Calculated properties

Formula; Symmetry; System; Method; Remark; Result
nickel trialuminide (NiAl3); No. 62; cementite-type structure, axes c < a < b, in shear on (010) along [001], other stresses relaxed; PBEsol; -; "τ_true(γ = 17.5%) 9.14 GPa; τ_true(γ = 21%) 8.95 GPa"
amorphous In-Ga-Zn oxide (In:Ga:Zn = 3:1:1); -; O atom (neighbours In at 2.10 Å (which has 5 O), In at 2.12 Å (5 O), In at 2.16 Å (6 O)), defect-free, quenched sample 8, 1 eV broadening, energy scale calibrated to ZnO's measured peak; LAK with a full core hole on r2SCAN geometries; "such values missed their lab check; a learned potential made the glass"; "oxygen K-edge XAS onset (0.25 Mb cross-section threshold) 530.75 eV; absorption-weighted mean photon energy ⟨E⟩ at the O K edge from 528 to 548 eV 538.29 eV; O K-edge NEXAFS peak position (1st of 5) 532.6 eV; position of the 2nd of 5 oxygen K-edge absorption peaks 536.3 eV; O K-edge XANES peak position (peak 3 of 5) 538.5 eV; O K-edge NEXAFS peak position (4th of 5) 539.9 eV"
CaTiO3 (perovskite, 8 f.u.) with Sc-for-Ti substitution (×1) and interstitial H (×1); -; lowest arrangement found, stress-free, space group P1, pseudocubic axes a ≤ b ≤ c, single domain at 0 K and fixed strain; LDA; "the same calculation in r2SCAN+rVV10 missed its lab check; the cell is polar, so this may be a frozen ferroelectric's response; r2SCAN+rVV10 overestimates undoped CaTiO3's permittivity"; "dielectric constant along b between fields of ±1 MV/cm 85.4; b-axis polarisation at 1 MV/cm relative to zero field 7.47 μC/cm²; Wst (1 MV/cm, E ∥ b) 3.39 J/cm³"
molybdenum-containing Σ = 7 (321)[-111] symmetrical tilt boundary in face-centred cubic Ir; -; substituting for Ir, 1.21 solute atoms per nm²; PBEsol + Landauer transport; "the same calculation in r2SCAN missed its lab check on pure metals' clean boundaries; the solute hardly binds there; the solute's site lies off the boundary plane; may not be converged"; "segregation-induced change in GB specific resistance 0.065 fΩ m²; RA 0.788 fΩ m²; average probability of electron reflection 61.4 %; areal Landauer conductance 0.7793 ×10¹⁵ S/m²"
amorphous SiOCN (hydrogen content 11 at.%, cell composition Si40O40N18C10H14); -; reaction Si-O + HBr → Si-Br + H-O of one molecule with one Si-O bond, at one 1.64 Å bond picked as typical, with the attacked Si bonded to 2 O and 2 C, and the leaving O to 2 Si at an angle of 120° to the bond, at the transition state; r2SCAN+rVV10; "the glass is a bond-switching model; a higher saddle may lie on the way"; "r(Si_attacked–O_leaving) 2.29 angstrom; Si–Br distance (attacked atom to the molecule's Br) 2.44 angstrom; separation of the migrating hydrogen from the molecule-derived bromine 2.15 angstrom; r(leaving O···transferred H) 0.98 angstrom"
thermal ALD growth of Ru on Ru(0001) with Ru(cod)(CO)3 in the first half-cycle and O2 in the second; -; doses: 10 Pa for 2 s then 100 Pa for 10 s, with 5 s purges, cod: 1,5-cyclooctadiene; a mean-field microkinetic model on rev-vdW-DF2 (worse than guessing on published processes); "this model missed its lab check; the model has no sink for the precursor's carbon, so any that stays limits growth; rests on which adsorbates are assumed to crowd each other; the precursor may go on decomposing, so the real window may end far lower; the film may be impure; near this end, the cycles swing, perhaps falsely, and their mean is taken"; lower limit of the ALD temperature window (scanned from 50 to 400 °C) 400 °C
(Zn, Hf)-codoped w-AlN with Zn on 8.33% and Hf on 8.33% of cation sites; -; (0001) film at +1% biaxial strain, one quasi-random Al40Zn4Hf4N48 cell, uniform polarization reversal through the layered hexagonal structure; r2SCAN+rVV10; -; "average displacement of the anions with respect to the cations 1.100 angstrom; path-averaged Z* per anion -3.00 e"
bare TiO2 anatase (101); -; ligand transfer O* + MoF6 → O-MoF5* + F*, which hands F to a top Ti atom (originally bonded to 5 O), 1.55 nm² cell; transition-state theory on RPBE//r2SCAN+rVV10; "not checked against measurements; a barrierless path may exist; a lower path may exist"; "log10 r (r in s⁻¹ per free site) from the gas phase at 1 Torr, 150 °C -7.3; log10 r (r in s⁻¹ per free site) from the gas phase at 1 Torr, 250 °C -5.6; log10 r (r in s⁻¹ per free site) from the gas phase at 1 Torr, 350 °C -4.5"
amorphous indium-gallium oxide (3:1 In:Ga); -; "O atom (bonded to 4 In; to 3 In without the defect; 3.63 Å from the defect) at interstitial H (charge -1; as H on metal; nearest metals Ga at 1.6 Å, In at 2.4 Å, In at 3.1 Å, In at 3.3 Å and Ga at 3.6 Å)"; HSE06 on r2SCAN geometries; "such values missed their lab check; a learned potential made the glass; usually not the lowest form at this charge; includes a lasting rearrangement of the glass"; ¹⁷O QCC (C_Q) 2.92 MHz
interstitial O near the interface of amorphous HfO2 on amorphous InGaZnO4; -; 0.8 Å into the amorphous HfO2 from interface 2, bonded to 1 Hf + 1 In + 1 O at charge 0, bonded to 3 Hf + 1 In at charge -2; HSE06; "one site in one model; a metastable level; this method missed its lab check; includes rebonding"; ΔQ between the relaxed geometries of charge states 0 and -1 5.4 amu^½ Å
Nb(CH3O)5 + SiH3N(CH3)2 → Nb(N(CH3)2)(CH3O)4 + SiH3OCH3 (ligand exchange, gas phase); -; -; PBE0-D3(BJ)//ωB97X-D3(BJ); not checked against measurements; 298 K reaction enthalpy 7.4 kJ/mol
OH⁻-mediated Si–Ge bond breaking with N(CH3)4⁺ participation in the SiGe model compound Si(OH)3-GeH3 in water; -; 3 further explicit waters, etchant at 1 mol/L, its parts already together, associative path; ωB97M-V/SMD//B3LYP-D4; this method missed its lab check; "relative electronic energy of the pre-reactive complex (separated reactants set to zero) -91.8 kJ/mol; electronic energy of TS1 (Si–O bond formation) relative to the isolated reactants -46.9 kJ/mol; electronic energy of adduct IM1 with respect to the separated reactants -83.0 kJ/mol; electronic energy of TS2 (Si-Ge bond cleavage) relative to the separated reactants -79.5 kJ/mol; electronic energy of IM2 (bond cleaved, new group attached to the centre) with respect to the isolated reactants -123.3 kJ/mol; TS3 electronic energy (H transfer, vs. free reactants) -88.2 kJ/mol"